1. Mo2FeNi3 in P63/mmc: r²SCAN mean atoms-in-molecules (AIM) charge on Mo 0.50 e, mean atoms-in-molecules (AIM) charge on Fe 0.20 e, mean atoms-in-molecules (AIM) charge on Ni -0.40 e
2. Sc2ZrP2 in P4/mbm: r²SCAN mean atoms-in-molecules (AIM) charge on Sc 1.49 e, mean atoms-in-molecules (AIM) charge on Zr 0.78 e, mean atoms-in-molecules (AIM) charge on P -1.88 e
3. MoSi2-type OsAl2: r²SCAN mean atoms-in-molecules (AIM) charge on Os -3.94 e, mean atoms-in-molecules (AIM) charge on Al 1.97 e
4. trifluorophenylboronic acid in P21/c: r²SCAN+rVV10 mean atoms-in-molecules (AIM) charge on C 0.18 e, mean atoms-in-molecules (AIM) charge on H 0.39 e, mean atoms-in-molecules (AIM) charge on B 2.31 e, mean atoms-in-molecules (AIM) charge on O -1.44 e, mean atoms-in-molecules (AIM) charge on F -0.69 e
5. cobalt(III) phosphate in Pnma: r²SCAN+U mean atoms-in-molecules (AIM) charge on Co 1.85 e, mean atoms-in-molecules (AIM) charge on P 3.88 e, mean atoms-in-molecules (AIM) charge on O -1.43 e
6. ZrTa2Ru2 in Cmcm: r²SCAN mean atoms-in-molecules (AIM) charge on Zr 1.46 e, mean atoms-in-molecules (AIM) charge on Ta 0.66 e, mean atoms-in-molecules (AIM) charge on Ru -1.39 e
7. La4Ni3Ru in Pmm2: r²SCAN mean atoms-in-molecules (AIM) charge on La 1.14 e, mean atoms-in-molecules (AIM) charge on Ni -1.07 e, mean atoms-in-molecules (AIM) charge on Ru -1.34 e
8. Pd7GeP2 in I4/mmm: r²SCAN mean atoms-in-molecules (AIM) charge on Pd -0.06 e, mean atoms-in-molecules (AIM) charge on Ge 0.40 e, mean atoms-in-molecules (AIM) charge on P 0.02 e